Task: estimate the SevenNet-l3i5+D3(BJ) (machine-learned potential) result for LaAgOTe (space group P3m1, No. 156) (remark: without LO-TO splitting).
Answer: highest-frequency Γ mode without LO–TO splitting 334 cm⁻¹

Task: estimate the DFT (PBE) result for Pb2MgS2Se (space group P3m1).
Answer: V/N 25.0 Å^3/atom

Q: What does PET-OMat-S (machine-learned potential) give for HgZnSeTe (space group P3m1, No. 156) (biaxially strained by -1.5% in the (11-20) plane) (remark: without LO-TO splitting)?
A: The highest-frequency Γ mode without LO–TO splitting is 199 cm⁻¹.

Task: estimate the PW91 result for Ga-I (uniaxial strain ∥ [010]: -2.4%, transverse dimensions constant).
Answer: D(E) averaged from about 0.2 eV below to about 0.2 eV above EF 0.220 states/eV per atom

Q: What does r²SCAN+rVV10 give for Ag3Cu2NiSn2 (space group Pmm2) (-1.5% biaxial strain in the (001) plane)?
A: The D(E) averaged from about 0.2 eV below to about 0.2 eV above EF is 0.329 states/eV per atom.

Q: What does DFT (PBE) give for Ni₆Al₇In₂ (space group R3, No. 146) (uniaxial strain ∥ [1-100]: +2.4%, transverse dimensions constant)?
A: The average nearest-neighbor distance ⟨dNN⟩ is 2.465 Å, the shortest Ni–X distance (X in the first shell) is 2.425 Å and the maximum distance from Ni to its first-shell neighbors is 2.878 Å.

Q: What does vdW-DF give for HgSnS₂ (space group P-6m2, No. 187)?
A: The theoretical energy band gap is 0.00 eV.

Q: What does r2SCAN meta-GGA give for Cu3In2GaO6 (space group P-3m1) (remark: doubtful: it includes the strain energy of another functional's geometry)?
A: The formation energy is -1.33 eV/atom.

Q: What does GW (G0W0@PBE) give for InAl₃PAs₃ (space group Cm, No. 8)?
A: The theoretical energy band gap is 1.87 eV.

Q: What does TPSS give for Pb3ZrHf2O9 (space group Pm)?
A: The reciprocal of the direction-averaged inverse hole effective mass is 0.617 mₑ.

Task: estimate the r2SCAN meta-GGA result for La₂BiAlO₆ (space group P-6m2, No. 187) (remark: doubtful).
Answer: effective mass of electrons 2.89 mₑ

Q: What does DFT-LDA give for Pb₄SnS₃Te₂ (space group I4mm, No. 107) (biaxially strained by +3% in the (001) plane)?
A: The V/N is 29.4 Å^3/atom.

Task: estimate the DFT (PBE) result for Sr₂RuGeO₆ (space group I4/m, No. 87) (at the lattice parameters of Sr₂RuSnO₆).
Answer: max. atomic spin moment ms 1.062 Bohr magnetons

Q: What does DFT (PBE) give for rocksalt SrTe (space group Fm-3m, No. 225) (uniaxial strain ∥ [001]: -2.4%)?
A: The mass per unit volume is 4.789 g/cm³, the average nearest-neighbor distance ⟨dNN⟩ is 3.281 Å, the shortest Sr–X distance (X in the first shell) is 3.281 Å, the maximum distance from Sr to its first-shell neighbors is 3.372 Å and the mean lateral strain ε_lat is 0.314 %.
When unstrained SrTe (rock-salt, Fm-3m) is measured, the density is 4.83 g/cm³.

Q: What does PW91 give for Ni₃Pd (space group Fm-3m, No. 225) (remark: doubtful: it includes the strain energy of another functional's geometry)?
A: The formation energy is 0.13 eV/atom.

Task: estimate the DFT (PBE) result for Ti₃CN₂ (space group P-3m1, No. 164) (remark: doubtful: the k-mesh, or the interpolation on it, may be too coarse).
Answer: D(E) averaged from about 0.2 eV below to about 0.2 eV above EF 0.393 states/eV per atom